DFT results

We ran DFT (PBEsol) on the Cr-Ir compound CrIr3 (space group Pmmn) and found that its V/N is 13.3 Å³ per atom.